At the r2SCAN-D4//ωB97X-D3(BJ) level, the gas-phase dissociative electron attachment e⁻ + SiPhF3 → SiF3⁻ + Ph (remark: not checked against measurements) shows a thermochemical threshold at 0 K of 2.20 eV.
At the RPBE level, rock salt lanthanum monoantimonide (Fm-3m) (remark: without dispersion, so weakly bound layers or chains may lie too far apart) shows a lattice constant a of 6.612 Å. In experiments on it, a = 6.47 Å (rock-salt).
At the r2SCAN+rVV10 level, a ferroelectric Pca2_1 ZrO2(111) film sandwiched between N-terminated MoN(0001) electrodes under short-circuit conditions (6 cation planes thick, NiAs-type MoN strained to fit the film, abrupt single-domain model, polarization counted from cubic fluorite) (remark: not checked against measurements; an electrode reconstructed; the film became distorted at an interface) shows a P_z(mid-film structure) − P_z(cubic fluorite) at zero field of 25.8 μC/cm², a D at the film center of 24.8 μC/cm² and a perpendicular strain ε_⊥ at the centre of the film, measured from bulk with the same in-plane lattice of 0.1 %.
At the PBEsol (partly with r2SCAN force constants) + T-matrix and Boltzmann transport level, substitutional Mn on the Mg site (MnMg) in periclase (magnesium monoxide) (charge +2, 3 unpaired electrons, no free-carrier scattering, 1e20 defects/cm³) (remark: the same calculation in r2SCAN missed its lab check on dopants that give free carriers; the defect's scattering is probably a little low; leaves out scattering by the defect's spin or reorientation) shows a κ_lat at 300 K with the defect modeled as a pure force-constant perturbation of 45.9 W m-1 K-1.
At the optB88-vdW//rev-vdW-DF2 level, IrF4 adsorbed on Si-terminated IrSi(011) (axes b < a < c) (remark: the same calculation in rev-vdW-DF2 missed its lab check; some starts fell apart, so it may be short-lived) shows a chemisorption or physisorption energy (negative if bound) of -4.65 eV and an E_form (ref. Ir(s), HF(g), H2(g)) of -0.20 eV.
At the ωB97M-V//r2SCAN+rVV10 level, H2 adsorbed on a full inhibitor layer of benzenethiol (bound by PhSH + NH2* → C6H5S* + NH3; 3.4 per nm²) on amorphous Si3N4 surface with 4.3 NH2 nm⁻² and 4.3 NH nm⁻² (1.16 nm² cell) (remark: r2SCAN+rVV10 missed its lab check on layers' densities and losses; one patch of a glass that a learned potential made; the slab has a lower form) shows a non-dissociative adsorption energy (negative if bound) of -0.09 eV.
According to DFT (r2SCAN), the Sb-Cl pair (Sb_Si–Cl_i) in diamond cubic elemental silicon (Fd-3m) (charge 0, C1 symmetry, atom: the defect's Cl, with 1 Si and 1 Sb as neighbours) (remark: may depend on the cell's size and k-points) has an angle at the chlorine atom between its bonds to Si and Sb of 146 °.
According to r2SCAN+rVV10//rev-vdW-DF2, CHCC adsorbed on Ir(211) (remark: the same calculation in rev-vdW-DF2 missed its lab check) has a formation energy relative to CH4(g) and H2(g) of 3.70 eV.
According to r2SCAN+rVV10, a shorted capacitor of wurtzite Al0.67Sc0.33N (0001) between Pt(111) electrodes (8 cation planes thick, ordered alloy with zigzag chains of the rarer cation, fcc Pt strained to fit the film, abrupt single-domain model, with Al in place of all the outermost cations at its top interface, polarized away from the top interface, planes counted from the interface that the polarization points away from) (remark: not checked against measurements) has an out-of-plane component of the cation–anion relative polar displacement for cation layer 1 of 0.39 Å, an out-of-plane component of the cation–anion relative polar displacement for cation layer 2 of 0.50 Å, an out-of-plane component of the cation–anion relative polar displacement for cation layer 3 of 0.51 Å, an out-of-plane component of the cation–anion relative polar displacement for cation layer 4 of 0.51 Å, an out-of-plane component of the cation–anion relative polar displacement for cation layer 5 of 0.51 Å and an out-of-plane component of the cation–anion relative polar displacement for cation layer 6 of 0.51 Å.
At the LAK + Landauer transport level, the Σ21 (111) twist grain boundary in fcc Au (remark: the same calculation in r2SCAN missed its lab check) shows a specific resistance of 0.115 fΩ m², a mean electron reflection probability of 8.93 % and a conductance per area from the Landauer formula of 0.7738 ×10¹⁵ S/m².
According to HSE06 on r2SCAN geometries, an In atom (bonded to 4 O; to 5 O without the defect; 2.73 Å from the defect) at an O vacancy holding one H (charge +1; as H on metal; the missing O was bonded to 3 In and 1 Zn; nearest metals In at 2.1 Å, In at 2.3 Å, Zn at 2.4 Å, In at 2.7 Å and Zn at 3.1 Å) in amorphous In-Ga-Zn oxide (In:Ga:Zn = 4:2:3) (remark: such values missed their lab check, which had only other elements; a learned potential made the glass; the sign means little, as η is near 1) has a C_Q(¹¹⁵In) of -95 MHz.
According to scalar-relativistic r2SCAN, an isolated pair of neutral B and Ne atoms (lowest electronic state found) has an energy separation of the two lowest-lying electronic configurations found at an internuclear distance of 0.6 Å of 0.34 eV, an energy separation of the two lowest-lying electronic configurations found at an internuclear distance of 0.7 Å of 0.13 eV, an energy separation of the two lowest-lying electronic configurations found at an internuclear distance of 0.8 Å of 0.77 eV, an energy separation of the two lowest-lying electronic configurations found at an internuclear distance of 2 Å of 0.95 eV, an energy separation of the two lowest-lying electronic configurations found at an internuclear distance of 2.2 Å of 0.57 eV and an energy separation of the two lowest-lying electronic configurations found at an internuclear distance of 2.4 Å of 0.33 eV.
According to DFT (r2SCAN), a Ca-site vacancy (VCa) in Al4Ca (I4/mmm) (remark: this method missed its lab check on diffusion in compounds) has an effective formation energy at 300 °C and exact stoichiometry of 0.64 eV.
According to r2SCAN+rVV10, the etch step (*Ge)2(*GeH)GeH + HBr(g) → (*Ge)2(*GeH)GeBr + H2(g) (HBr replacing H) on hydrogen-passivated Ge(100)-2×1 surface with one hydrogen atom on each dimer atom (1.28 nm² cell) (remark: its k-points omit Γ, so the gap may be too wide) has a computed HOMO–LUMO gap of the thin slab before the step, including surface states of 1.39 eV, a computed E_g of the thin slab at the TS, surface states included of 1.31 eV and a computed thin-slab band gap including surface states after the reaction step and removal of any gaseous product of 1.39 eV.
At the ωB97X-D3(BJ) level, gaseous In(C5Me5)Me2⁺ (doublet, cation of: dimethyl(pentamethylcyclopentadienyl)indium) shows a q_Hirshfeld(In) of 0.65 e, a Hirshfeld charge on the pentamethylcyclopentadienyl ligand of 0.50 e, a lowest net Hirshfeld charge of an individual CH₃ ligand of -0.08 e, a highest signed partial charge on one Me ligand (Hirshfeld partitioning) of -0.07 e, a Hirshfeld ρ_s(In) of 0.03 and a Hirshfeld spin population on the pentamethylcyclopentadienyl ligand of 0.93.
At the DFT (r2SCAN) level, Ti migration by the interstitial mechanism in Mo2N (I41/amd) shows a Bader atomic charge of titanium in the transition-state configuration of 1.30 e, a Ti magnetic moment at the saddle point of 0.0 μ_B, a relaxation volume at the saddle point of 19.9 Å3, a d_min(Ti-N) at the TS of 1.96 Å and a d_min(Ti-Mo) at the TS of 2.25 Å.